First-principles data

Compound; Symmetry; Case; Theory; Remark; Result
1T-niobium disulfide; P3̄m1; uniaxial [11̄00] strain of +2.4%; GFN1-xTB (tight binding); -; volume 15.5 Å³/atom
CeZrSbO6; P312; -; M06-SX; -; magnetic moment 0.11 μB/atom
HfIrMnRh; P4̄2m; -; PBEsol+DMFT; -; calculated band gap 0.00 eV
SSe₇TiZr₃; P3m1; +3.6% isotropic strain within the (0001) plane; HSEsol; -; calculated smallest direct gap 0.839 eV
BaBiCuS₃; Cmcm; fixed BaYCuS₃ cell; HSE06; -; calculated band gap 2.45 eV
HgMg₅S₄Se₂; P3m1; -4.5% biaxial (112̄0) strain at constant perpendicular cell length; LDA; -; electron effective mass 0.21 m_e
Co₅PtTiW; Pmm2; -; HSEsol; -; volume 11.4 Å³/atom
CaMn₂Rb₂Te₄; C2/m; fixed Cs₂CaMn₂Te₄ cell; PBEsol; -; calculated smallest direct gap 1.229 eV
BaLi₄P₂; R3̄m; -; SCAN+rVV10; doubtful: the cell isn't fully relaxed; calculated band gap 1.02 eV
AgIn₆NiPd₄; I4/mmm; -; r2SCAN; -; "density of states within about 0.4 eV of the Fermi level 0.292 states/eV per atom; shear modulus (Hill average) 29.60 GPa; Young's modulus (Hill average) 82.15 GPa; elastic constant C11 176.7 GPa; elastic constant C12 75.01 GPa; elastic constant C13 112.2 GPa"
Bi₃O₁₆SbV₄; P2; +0.8% isotropic strain within the (100) plane; HSE06; -; calculated smallest direct gap 3.043 eV
Cu₂SeSnTe₂; Cmc2₁; -; LDA; -; density of states within about 0.4 eV of the Fermi level 0.373 states/eV per atom